Calculated properties

Formula; Symmetry; Case; Theory; Remark; Result
interstitial H near the interface of amorphous Al2O3 on SnO(001); -; 0.0 Å into SnO from interface 1, bonded to 1 O in charge state +1 and to 1 Sn in charge state -1; r2SCAN+rVV10; "one site in one model; one charge is only metastable; includes a wider rearrangement of the stack; the H stays a proton, with its electrons on the stack's own atoms; its depth differs with its charge; the same calculation in HSE06 missed its lab check"; transition level above valence band of SnO (+1/0) 2.08 eV
post-reactive complex in the gas-phase reaction of InF3 with HBr to give InBrF2 and HF; -; total electron spin 0; PBE0-D3(BJ)//ωB97X-D3(BJ); not checked against measurements; enthalpy at 298 K relative to the separated reactants -141.2 kJ/mol
initially bare Cu(111), then modified (added F: 6.1 per nm²); -; recoil ejection of CuF from the surface, kick along the outward normal to the group CuF as a whole with ligands that it shared with its neighbours, which has 9 Cu-Cu and 2 F-Cu bonds to the surface and whose Cu lies 1.44 Å below the highest atom, 0.66 nm² cell at 0 K, one trajectory after a recoil of 5.356 eV; r2SCAN molecular dynamics; may be off, as the trajectory didn't conserve energy well; "rise of the CuF (at 15.46 fs) 0.530 Å; rise of the CuF (at 31.11 fs) 1.03 Å; rise of the CuF (at 47.9 fs) 1.50 Å; rise of the CuF (at 70.34 fs) 2.07 Å; rise of the CuF (at 93.23 fs) 2.56 Å; rise of the CuF (at 119.38 fs) 3.06 Å"
gallium zinc oxide (amorphous, 1 Ga per 2 Zn); -; "Ga atom (bonded to 4 O; 3.16 Å from the defect) at interstitial H (charge -1; as H on metal; nearest metals Zn at 1.6 Å, Zn at 1.7 Å, Zn at 2.9 Å, Zn at 3.1 Å and Ga at 3.2 Å)"; LAK on r2SCAN geometries; "such values missed their lab check; a learned potential made the glass; usually not the lowest form at this charge"; quadrupole coupling C_Q of ⁷¹Ga 17.4 MHz
V_O near the amorphous-Al2O3/ZnO(11-20) interface; -; 4.2 Å inside amorphous Al2O3 from interface 1, site coordinated by 3 Al, Fermi level at the valence band maximum of ZnO, relative to O2 molecules; HSE06 hybrid DFT; "one site in one model; a lower structure may be missing; not checked against measurements"; formation energy (charge +2) -2.20 eV
an As vacancy near the interface of Al2O3 on In0.5Ga0.5As(110); -; 7.1 Å into the In0.5Ga0.5As from interface 1, the upper (110) face of In0.5Ga0.5As against Al2O3, at a site bonded to 2 Ga + 2 In, Fermi level at the VBM of In0.5Ga0.5As, against grey As; HISS; "one site in one model; includes a wider rearrangement of the stack; not checked against measurements"; "formation energy (charge -2) 5.45 eV; formation energy (charge -3) 6.64 eV"
dissociation of adsorbed CHCHCHC into adsorbed CCHCHC and H on Mo/Si-terminated tetragonal MoSi2(110); -; -; RPBE//rev-vdW-DF2; not checked against measurements; reaction energy (each species adsorbed separately) 0.23 eV
indium gallium oxide (amorphous, 3 In per 1 Ga); -; "O atom (bonded to 2 In and 1 Ga; to 3 In and 1 Ga without the defect; 2.79 Å from the defect) at an O vacancy holding two H (charge 0; as two H on metals; the missing O was bonded to 2 In and 2 Ga; nearest metals Ga at 1.8 Å, In at 2.3 Å, Ga at 2.5 Å, In at 2.6 Å and Ga at 3.5 Å)"; r2SCAN meta-GGA; "not checked against measurements; a learned potential made the glass; with the core hole its sign may differ"; "initial-state O 1s binding-energy shift (relative to its element's mean in the defect-free film) -0.15 eV; initial-state O 1s binding-energy shift (relative to the same atom without the defect) -0.11 eV"
bixbyite In2O3; -; osmium on the indium site, charge +1, spin 1, on the In site with 6 O at a mean 2.18 Å, about Ci symmetry, nucleus: O with 1 Os at 1.99 Å and 3 In at 2.22 to 2.29 Å, 1.99 Å from the atom with the most spin, mean of 2 alike; r2SCAN on HSE06 geometries; -; "quadrupole coupling eQVzz/h of ¹⁷O -2.81 MHz; net spin on the atom (in its Voronoi cell) 0.111 electrons"
zb-Zn0.67Mg0.33O:La with La on 4.17% of cation sites and compensating cation vacancies on 2.08%; -; stress-free, Zn29Mg16La2O48 SQS supercell, one configuration; HSE06 on r2SCAN+rVV10 geometries; not checked against measurements; energy relative to the wurtzite phase 44.7 meV per formula unit
InGaZnO4 in non-crystalline form; -; reaction Ga-O + H2O → Ga-OH + H-O of one molecule with one Ga-O bond, typical 1.87 Å reacting bond, attacked Ga 5-fold coordinated by O, leaving O bound to 1 Ga, 2 Zn and 1 In at 103°, 106° and 131° to the bond; PBE0-D3(BJ) on r2SCAN+rVV10 geometries; "a learned potential made the glass; the attacked bond doesn't fully break"; "calculated gap of the cell at Γ (at the transition state) 3.31 eV; calculated gap of the cell at Γ (in the product) 3.32 eV"
NiSi; Pnma; defect complex of Ga_Si with off-centre O_Ni, MnP-type lattice, 96-site simulation cell, pair at r = 1.96 Å, nominal site separation 2.36 Å, coordination shells share no host atoms, 2 Si around O; PBEsol on rescaled r2SCAN geometries; "not checked against measurements; may include binding to the vacancy beside O"; binding energy (positive if they attract) -0.234 eV
m-HfO2; -; aluminum–niobium complex (Al_Hf–Nb_Hf), most favourable atomic arrangement for each defect charge; r2SCAN meta-GGA; "the pair may not be bound; its two charges lie on unlike sites or axes; not checked against measurements"; "transition level above valence band (-1/-2) 3.95 eV; pressure coefficient of the transition level's height above the valence band (-1/-2) 27 meV/GPa; pressure coefficient of the transition level's depth below the conduction band (-1/-2) -22 meV/GPa"
indium zinc oxide (amorphous, 1 In per 2 Zn); -; "Zn atom (bonded to 4 O; 2.75 Å from the defect) at an O vacancy holding two H (charge 0; as two H on metals; the missing O was bonded to 1 In and 3 Zn; nearest metals Zn at 1.8 Å, In at 1.8 Å, Zn at 2.2 Å, Zn at 2.7 Å and In at 3.2 Å)"; LAK on r2SCAN geometries; "such values missed their lab check; a learned potential made the glass"; quadrupole coupling C_Q of ⁶⁷Zn 25.3 MHz
freestanding ZrO2 membrane with (111) faces and 5 cation layers, derived from the cubic Fm-3m polymorph; -; ε = +3% (in-plane biaxial), bare faces, constrained to its symmetry; r2SCAN+rVV10; "this method missed its lab check; keeps its phase only while its symmetry is held"; "change from the bulk in the spacing between cation layers 1 and 2 (counted from the surface, mean of both faces) -1.7 %; change from the bulk in the spacing between cation layers 2 and 3 (counted from the surface, mean of both faces) 0.4 %"
indium zinc oxide (amorphous, 1 In per 1 Zn); -; "O atom (neighbours Zn at 1.93 Å (which has 4 O), In at 2.03 Å (4 O), Zn at 2.05 Å (5 O), Zn at 2.08 Å (4 O); 2.42 Å from the defect) at an O vacancy (charge +2; the missing O was bonded to 2 In and 2 Zn; nearest metals In at 2.4 Å, In at 2.7 Å, Zn at 2.7 Å, Zn at 2.7 Å and Zn at 2.7 Å), 1 eV smearing, energy calibration from the experimental ZnO peak position"; r2SCAN with half a core hole; "such values missed their lab check; a learned potential made the glass"; "onset of the O K-edge absorption (where the cross-section reaches 0.25 Mb) 531.05 eV; centroid of the O K-edge absorption (over 528 to 548 eV) 538.68 eV; peak energy of the O K-edge absorption (1st of 2 peaks) 536.2 eV; peak energy of the O K-edge absorption (2nd of 2 peaks) 541.0 eV"
amorphous In-Ga-Zn-O (In:Ga:Zn = 5:1:3); -; "O atom (bonded to 3 In and 1 Zn; 3.52 Å from the defect) at two interstitial H from a split H2 (charge 0; as one H on metal and a hydroxyl; the metals nearest to either H are Zn at 1.7 Å, Zn at 2.0 Å, In at 2.5 Å, In at 2.6 Å and In at 2.6 Å)"; r2SCAN meta-GGA; "not checked against measurements; a learned potential made the glass; with the core hole its sign may differ"; "initial-state O 1s binding-energy shift (relative to its element's mean in the defect-free film) 0.42 eV; initial-state O 1s binding-energy shift (relative to the same atom without the defect) 0.06 eV"
the reaction CH2CHCCH* → CH2CHCC* + H* on Si/Ti-terminated C54-TiSi2(131) (axes a < b < c); -; -; harmonic transition-state theory on RPBE//rev-vdW-DF2; -; "log10 of the forward rate constant in s⁻¹ (200 °C) 2.7; log10 of the forward rate constant in s⁻¹ (300 °C) 4.6; log10 of the forward rate constant in s⁻¹ (400 °C) 6.0; log10 of the backward rate constant in s⁻¹ (300 °C, per site at unit coverages) 6.5; log10 of the reaction probability per collision from the gas (300 °C) 0.0"
ZrCl4 adsorbed on AlN(10-10), with one F on each top Al and one H on each top N; -; molecular adsorption, coverage 1.08 nm⁻²; HSE06-D3//r2SCAN+rVV10; not checked against measurements; adsorption energy (negative if bound) -1.51 eV
amorphous In-Ga-Zn oxide (In:Ga:Zn = 3:2:1); -; "In atom (with a share of the trapped electrons; neighbours O at 2.16, 2.19, 2.26 and 2.38 Å; nearest metal In at 3.12 Å; 3.23 Å from the defect) at interstitial H (charge -1; as a hydroxyl; nearest metals Ga at 2.5 Å, In at 2.6 Å, Zn at 2.6 Å, Zn at 3.0 Å and In at 3.1 Å)"; HSE06 ΔSCF on r2SCAN geometries; "not checked against measurements; a learned potential made the glass; it may ionize in a larger cell; metals trap two of the electrons, and in HSE06 such forms are almost never as stable as charge +1; includes a lasting rearrangement of the glass; without the cell's charged background, about 0.2 eV higher per unit of positive charge"; core-level In 3d binding-energy shift (relative to its element's mean in the defect-free film) -0.48 eV
HF attack on the Si–H bond of SiH3-H in aqueous solution, with H3O⁺ present; -; direct reaction with 1 M pre-associated etchant without forming an adduct, 3 extra explicit solvent waters; r2SCAN-D4/SMD//B3LYP-D4; this method missed its lab check; "Gibbs energy of the reactant complex relative to the separated reactants (25 °C) 29.1 kJ/mol; Gibbs energy of the transition state relative to the separated reactants (Si-F forms, Si-H breaks and 3 H transfers, 25 °C) 85.6 kJ/mol; Gibbs energy of the product complex relative to the separated reactants (25 °C) -41.9 kJ/mol"
cation-codoped polar orthorhombic ZrO2 containing Si (3.12% of cation sites) and Ce (3.12% of cation sites); -; stress-free, Zr30SiCeO64 SQS supercell, one configuration; DFT-LDA; not checked against measurements; "lattice constant a 5.223 Å; lattice constant b 5.014 Å; lattice constant c 5.034 Å"
beta-Si3N4; P63/m; interstitial H next to interstitial H, net spin 1 μB at charge -1 and 0 μB at charge -2, in a metastable form at charge -1; HISS; "one charge is never the lowest (negative U); the pair isn't bound at some charges; this method missed its lab check"; "transition level above valence band (-1/-2) 2.93 eV; transition level below conduction band (-1/-2) 3.69 eV"
O vacancy decorated with 2 H atoms near the amorphous La2O3/amorphous SiO2 interface; -; a-La2O3 side of interface 1, d = 1.8 Å; HSE06 hybrid DFT; "one site in one model; a nearby site is lower; a lower state of another sort isn't counted; includes a wider rearrangement of the stack; not checked against measurements"; binding energy (positive if bound) relative to 2 free H atoms (charge +1 before and after) 5.38 eV